Formula, Space group, Case, Theory, E_vac − EF [eV]
TaPt8, I4/mmm, "(001) surface plane, 5.9-Å-thick slab", DFT-r2SCAN, 5.3
CaCoGa4, Pmma, "(001) surface plane, 20.3-Å-thick slab", DFT-HSE06, 3.2
Au4Ag3Sn2, C2/m, "(100) surface, 17.5 Å film", SG4, 4.3
IrRh3, I4/mmm, "(100) surface, 3.8 Å film", DFT (LDA), 5.5
Ti2CoGa, P4/mmm, "(110) surface plane, 7.8-Å-thick slab", DFT-HSE06, 4.2
Ir7Rh3, C2/m, "(100) surface plane, 13.5-Å-thick slab", DFT-PBEsol, 5.0
rock-salt uranium arsenide, -, "(001) surface plane, 17.1-Å-thick slab", MVS, 3.8
Y4SiGeS2, I-4m2, "(100) surface plane, 8.5-Å-thick slab", DFT-PBEsol, 3.7